clean TiN(100) surface, reaction TiCl4 → TiCl3* + Cl* at a full inhibitor layer of acetylacetone (enol) (bound by Hacac → C5H7O2* + ½ H2; 3.4 per nm²), 1.78 nm² cell by rev-vdW-DF2//r2SCAN+rVV10 (remark: not checked against measurements) → transition-state energy (relative to the separated reactants) 0.82 eV, shift of the transition-state energy by the inhibitor (inhibited less uninhibited surface, each at its best site) 3.43 eV, reaction energy (from the separated reactants to the adsorbed products) 0.11 eV
β-Si₃N₄(0001) slab carrying 6.0 OH and 6.0 NH surface groups per nm², reaction N-H* + Hf(NMe2)4 → N-Hf(NMe2)3* + HNMe2 (Hf(NMe2)4 = tetrakis(dimethylamido)hafnium) at a full inhibitor layer of bis(dimethylamino)dimethylsilane (bound by SiMe2(NMe2)2 + H* → SiC4H12N* + C2H7N; 2.0 per nm²), less one molecule per cell,, 1.50 nm² cell by HSE06-D3(BJ)//r2SCAN+rVV10 (remark: not checked against measurements; an unconfirmed saddle; other bonds change too; the slab has a lower form) → transition-state energy (relative to the separated reactants) 0.75 eV, activation barrier (from the adsorbed state) 1.96 eV, shift of the transition-state energy by the inhibitor (inhibited less uninhibited surface, each at its best site) 1.08 eV
amorphous SiO₂ with 4.1 OH per 100 Å² of surface, reaction O-H* + Hf(NMe2)4 → O-Hf(NMe2)3* + HNMe2 (Hf(NMe2)4 = tetrakis(dimethylamido)hafnium) at a full inhibitor layer of butylphosphonic acid (bound by BuPO3H2 + OH* → PC4H10O3* + H2O; 3.4 per nm²), less one molecule per cell,, 1.45 nm² cell by r2SCAN+rVV10 (remark: not checked against measurements; a higher saddle may lie on the way; an unconfirmed saddle; one patch of a glass that a learned potential made; the slab has a lower form) → transition-state energy (relative to the separated reactants) -1.02 eV, activation barrier (from the adsorbed state) 0.36 eV
clean Ru(0001), reaction Ru(tmm)(CO)3 → Ru(tmm)(CO)2* + CO* (Ru(tmm)(CO)3 = tricarbonyl(trimethylenemethane)ruthenium) at a full inhibitor layer of butanethiol (bound by BuSH → C4H9S* + ½ H2; 5.7 per nm²), 1.57 nm² cell by r2SCAN+rVV10 (remark: not checked against measurements; the inhibitors move aside, over an unknown barrier; the top may be a constrained point on the way into the layer) → transition-state energy (relative to the separated reactants) 3.82 eV, shift of the transition-state energy by the inhibitor (inhibited less uninhibited surface, each at its best site) 7.76 eV
OH-covered Cu₂O(100) (5.6 bridging OH per nm²), a model for native Cu oxide, reaction MoF6 → MoF5* + F*, 1.43 nm² cell by r2SCAN+rVV10 (remark: this method missed its lab check on barriers; a spin crossing wasn't calculated) → transition-state energy (relative to the separated reactants) -0.96 eV
Si(100)-(2×1):Cl with one Cl per dimer atom, reaction Cl* + Si2H6 → H* + SiH2(SiH3)Cl, 1.18 nm² cell by rev-vdW-DF2//r2SCAN+rVV10 (remark: r2SCAN+rVV10 missed its lab check on barriers) → transition-state energy (relative to the separated reactants) 1.23 eV
clean W(110), reaction Ru(EtCp)2 → C14H17Ru* + H* (by C-H scission; Ru(EtCp)2 = bis(ethylcyclopentadienyl)ruthenium) at a full inhibitor layer of bis(dimethylamino)dimethylsilane (bound by SiMe2(NMe2)2 → SiC4H12N* + C2H6N*; 1.3 per nm²), 1.48 nm² cell by rev-vdW-DF2//r2SCAN+rVV10 (remark: not checked against measurements; an unconfirmed saddle; the inhibitors move aside, over an unknown barrier) → transition-state energy (relative to the separated reactants) 0.90 eV, activation barrier (from the adsorbed state) 1.53 eV, shift of the transition-state energy by the inhibitor (inhibited less uninhibited surface, each at its best site) 4.35 eV
clean Mo(110), reaction [CH3O3S]* + MoCl5 → Cl* + [CH3O3S]MoCl4* at a full inhibitor layer of methanesulfonic acid (bound by MeSO3H → CH3SO3* + ½ H2; 5.9 per nm²), less one molecule per cell,, 1.54 nm² cell by r2SCAN+rVV10 (remark: not checked against measurements; the reference layer relaxed to a lower form; the top may be a constrained point on the way into the layer) → transition-state energy (relative to the separated reactants) -1.09 eV
amorphous Ta₂O₅ with 4.7 OH per 100 Å² of surface, reaction [C2H3O2]H* + Ru(EtCp)2 → [C2H3O2]Ru(EtCp)* + EtCpH (Ru(EtCp)2 = bis(ethylcyclopentadienyl)ruthenium) at a full inhibitor layer of acetic acid (bound by AcOH + OH* → C2H3O2* + H2O; 3.9 per nm²), 1.27 nm² cell by ωB97M-V//r2SCAN+rVV10 (remark: not checked against measurements; one patch of a glass that a learned potential made; the reference layer relaxed to a lower form; the slab has a lower form) → transition-state energy (relative to the separated reactants) 0.79 eV, activation barrier (from the adsorbed state) 1.74 eV, reaction energy (from the separated reactants to the adsorbed products) 0.29 eV, reaction energy (from the separated reactants to the separated products) 0.92 eV
clean Cu(111), reaction [CHO2]* + HfCl4 → Cl* + [CHO2]HfCl3* at a full inhibitor layer of HCOOH (bound by HCOOH → CHO2* + ½ H2; 6.7 per nm²), 1.48 nm² cell by optB88-vdW//r2SCAN+rVV10 (remark: not checked against measurements) → transition-state energy (relative to the separated reactants) -1.65 eV, activation barrier (from the adsorbed state) 0.04 eV, reaction energy (from the separated reactants to the adsorbed products) -2.09 eV
amorphous Al2O3 with 7.2 OH per nm², reaction O-H* + MoO2Cl2 → O-MoO2Cl* + HCl at a full inhibitor layer of butanoic acid (bound by nPrCOOH + OH* → C4H7O2* + H2O; 4.5 per nm²), 1.11 nm² cell by optB88-vdW//r2SCAN+rVV10 (remark: not checked against measurements; from a constrained structure, not a true saddle; one patch of a glass that a learned potential made; the constraint may raise the top; the slab has a lower form; the true top may be higher) → transition-state energy (relative to the separated reactants) 1.88 eV, activation barrier (from the adsorbed state) 2.48 eV
hydrogenated amorphous silicon nitride (a-SiN:H, 20 at.% H, Si₄₄N₆₂H₂₆ supercell), reaction Si-H + HBr → Si-Br + H2 of one molecule with one Si-H bond, at one 1.48 Å bond picked as typical, with the attacked Si bonded to 1 H and 3 N, and the leaving H to 1 Si by r2SCAN on r2SCAN+rVV10 geometries (remark: barely checked against measurements; the glass is a bond-switching model; probably about 0.2 eV too low, to judge by coupled cluster on molecules) → transition-state energy (relative to the free gas and the empty glass) 2.14 eV, activation barrier (from the molecule's lowest state beside the bond) 1.37 eV
methylated silica glass (SiCOH) with three Si atoms for every two methyl groups (simulation cell Si₂₇C₁₈O₄₅H₅₄), reaction Si-CH3 + H2S → Si-SH + CH4 of one molecule with one Si-CH3 bond, at one 1.85 Å bond picked as typical, with the attacked Si bonded to 3 O and 1 C, and the leaving C to 3 H and 1 Si at angles of 108°, 112° and 113° to the bond by r2SCAN on r2SCAN+rVV10 geometries (remark: barely checked against measurements; the glass is a bond-switching model; probably about 0.2 eV too low, to judge by coupled cluster on molecules) → transition-state energy (relative to the free gas and the empty glass) 2.60 eV, activation barrier (from the molecule's lowest state beside the bond) 2.64 eV
amorphous MoO₃ slab with a surface OH density of 4.1 per nm², modeling the native oxide on molybdenum, reaction Ru(tmm)(CO)3 → Ru(tmm)(CO)2* + CO (Ru(tmm)(CO)3 = tricarbonyl(trimethylenemethane)ruthenium) at a full inhibitor layer of (dimethylamino)trimethylsilane (bound by SiMe3(NMe2) + H* → SiC3H9* + C2H7N; 2.7 per nm²), 1.46 nm² cell by rev-vdW-DF2//r2SCAN+rVV10 (remark: not checked against measurements; one patch of a glass that a learned potential made) → transition-state energy (relative to the separated reactants) 1.65 eV, activation barrier (from the adsorbed state) 2.07 eV, shift of the transition-state energy by the inhibitor (inhibited less uninhibited surface, each at its best site) 0.44 eV, reaction energy (from the separated reactants to the adsorbed products) 1.39 eV, reaction energy (from the separated reactants to the separated products) 1.56 eV
amorphous TiO₂ with 4.1 OH per 100 Å² of surface, reaction O-[C4H12NSi]* + Ru(EtCp)2 → O-Ru(EtCp)* + [C4H12NSi]EtCp* (Ru(EtCp)2 = bis(ethylcyclopentadienyl)ruthenium) at a full inhibitor layer of bis(dimethylamino)dimethylsilane (bound by SiMe2(NMe2)2 + H* → SiC4H12N* + C2H7N; 2.0 per nm²), less one molecule per cell,, 1.46 nm² cell by optB88-vdW//r2SCAN+rVV10 (remark: not checked against measurements; an unconfirmed saddle; one patch of a glass that a learned potential made) → transition-state energy (relative to the separated reactants) 2.24 eV, activation barrier (from the adsorbed state) 3.51 eV
amorphous HfO2 with 6.7 OH per nm², reaction O-H* + Hf(MeCp)2Me(OMe) → O-Hf(MeCp)2(OMe)* + CH4 (Hf(MeCp)2Me(OMe) = methoxo(methyl)bis(methylcyclopentadienyl)hafnium) at a full inhibitor layer of butanethiol (bound by BuSH + OH* → C4H9S* + H2O; 3.3 per nm²), 1.19 nm² cell by optB88-vdW//r2SCAN+rVV10 (remark: not checked against measurements; a surface atom is drawn up, over an unknown barrier; an unconfirmed saddle; one patch of a glass that a learned potential made) → transition-state energy (relative to the separated reactants) 1.40 eV, activation barrier (from the adsorbed state) 2.72 eV, shift of the transition-state energy by the inhibitor (inhibited less uninhibited surface, each at its best site) 2.05 eV